With BEEF-vdW on rescaled rev-vdW-DF2 geometries, we obtain for Al_Ti in C49-TiSi$_{2}$(021) (Si termination, site depth 4.2 Å) (axes a < c < b) (remark: the same calculation in rev-vdW-DF2 missed its lab check on pure metals; the real surface would probably be partly covered by its own adatoms) a reaction energy ΔE for host + Al(s) → Al-substituted host + Ti(s) of 3.44 eV.

Calculations on a single Cl dopant replacing a host atom 4.0 Å under the Rh(110) surface with BEEF-vdW on rescaled rev-vdW-DF2 geometries (remark: the same calculation in rev-vdW-DF2 missed its lab check on pure metals) yield a formation energy of substitutional Cl on the Rh site relative to HCl(g) − 1/2 H$_{2}$(g) and Rh(s) of 3.39 eV and an energy change on moving the impurity to this site from an equivalent site 5.2 Å below the surface of -0.01 eV.

Calculations on the Al-on-Ti antisite defect 4.0 Å under the Al-terminated (110) face of Al$_{3}$Ti with rev-vdW-DF2 (remark: this method missed its lab check on pure metals) yield a reaction energy ΔE for host + Al(s) → Al-substituted host + Ti(s) of 1.65 eV.

With BEEF-vdW on rescaled rev-vdW-DF2 geometries, we obtain for a single Pt_Ir defect on a site 4.6 Å under the stepped (211) surface of Ir (remark: the same calculation in rev-vdW-DF2 missed its lab check on pure metals) a reaction energy ΔE for host + Pt(s) → Pt-substituted host + Ir(s) of 0.29 eV.